Calculated properties

| formula | space group | system | functional | remark | result |
|---|---|---|---|---|---|
| In3Al2As5 | R3m | - | DFT-HSE06 | - | strong-absorption onset (α = 10 μm⁻¹) 2.521 eV; reflectivity at 589 nm 31.31 %; real part of the complex refractive index at 589 nm 3.521; optical constant k at λ = 589 nm 0.250; real part of the complex refractive index at 193 nm 1.566; optical constant k at λ = 193 nm 2.701 |
| Ca2OsBiO6 | R-3 | -1% biaxial strain in the (0001) plane | DFT-HSE06 | - | strong-absorption onset (α = 10 μm⁻¹) 2.607 eV; reflectivity at 589 nm 20.46 %; real part of the complex refractive index at 589 nm 2.651; optical constant k at λ = 589 nm 0.057; real part of the complex refractive index at 193 nm 2.271; optical constant k at λ = 193 nm 0.981 |
| InGa4AlN6 | P3 | - | MVS | - | strong-absorption onset (α = 10 μm⁻¹) 4.078 eV; reflectivity at 589 nm 16.18 %; real part of the complex refractive index at 589 nm 2.346; optical constant k at λ = 589 nm 0.000; real part of the complex refractive index at 193 nm 2.780; optical constant k at λ = 193 nm 0.926 |
| Sr2AgCuS2F2 | P-4m2 | - | DFT-r2SCAN | - | strong-absorption onset (α = 10 μm⁻¹) 3.604 eV; reflectivity at 589 nm 17.59 %; real part of the complex refractive index at 589 nm 2.438; optical constant k at λ = 589 nm 0.112; real part of the complex refractive index at 193 nm 2.029; optical constant k at λ = 193 nm 1.221 |
| Mg2Ge5ZnO8 | P4mm | - | TASK | - | strong-absorption onset (α = 10 μm⁻¹) 3.727 eV; reflectivity at 589 nm 15.12 %; real part of the complex refractive index at 589 nm 2.273; optical constant k at λ = 589 nm 0.011; real part of the complex refractive index at 193 nm 2.022; optical constant k at λ = 193 nm 1.272 |
| LuAlB2O6 | R-3 | - | DFT-r2SCAN | - | strong-absorption onset (α = 10 μm⁻¹) 7.040 eV; reflectivity at 589 nm 8.170 %; real part of the complex refractive index at 589 nm 1.800; optical constant k at λ = 589 nm 0.000; real part of the complex refractive index at 193 nm 2.164; optical constant k at λ = 193 nm 0.005 |
| C3H3BrO2 | Cmc21 | at 4 GPa | OFR2 | - | strong-absorption onset (α = 10 μm⁻¹) 2.852 eV; reflectivity at 589 nm 14.62 %; real part of the complex refractive index at 589 nm 2.239; optical constant k at λ = 589 nm 0.000; real part of the complex refractive index at 193 nm 1.579; optical constant k at λ = 193 nm 0.536 |
| KCO2H | Cmcm | +2% biaxial strain in the (100) plane, other dimensions held | r2SCANh | doubtful: the result may owe much to the strain of another method's geometry | strong-absorption onset (α = 10 μm⁻¹) 7.046 eV |
| Sc2In2N3F3 | C2 | - | DFT-PBEsol | - | strong-absorption onset (α = 10 μm⁻¹) 2.726 eV; reflectivity at 589 nm 22.91 %; real part of the complex refractive index at 589 nm 2.834; optical constant k at λ = 589 nm 0.081; real part of the complex refractive index at 193 nm 1.727; optical constant k at λ = 193 nm 1.318 |
| Sr4GeSeCl2 | P2/m | - | PBE0 | - | strong-absorption onset (α = 10 μm⁻¹) 2.018 eV; reflectivity at 589 nm 23.53 %; real part of the complex refractive index at 589 nm 2.757; optical constant k at λ = 589 nm 0.555; real part of the complex refractive index at 193 nm 1.819; optical constant k at λ = 193 nm 1.130 |
| LaSeO | Cmce | - | GW (G0W0@HSE06) | - | strong-absorption onset (α = 10 μm⁻¹) 3.527 eV; reflectivity at 589 nm 18.86 %; real part of the complex refractive index at 589 nm 2.536; optical constant k at λ = 589 nm 0.000; real part of the complex refractive index at 193 nm 2.234; optical constant k at λ = 193 nm 1.060 |
| Ge2TeS3 | C2 | +0.5% uniaxial strain along [010] | DFT-HSE06 | - | strong-absorption onset (α = 10 μm⁻¹) 3.208 eV; reflectivity at 589 nm 19.63 %; real part of the complex refractive index at 589 nm 2.591; optical constant k at λ = 589 nm 0.000; real part of the complex refractive index at 193 nm 2.033; optical constant k at λ = 193 nm 1.763 |